DFT results

[HSE06 hybrid DFT] 4H-SiC (space group P63mc), Mg(Si)-Sc(Si), 4H polytype, q = -1, S = 1, h and k sites of the Si sublattice, near-C1 symmetry (remark: the ground state is unsure): sum of C atomic spin populations = 1.79 electrons, sum of Mg atomic spin populations = 0.07 electrons, sum of Sc atomic spin populations = 0.08 electrons, sum of Si atomic spin populations = 0.05 electrons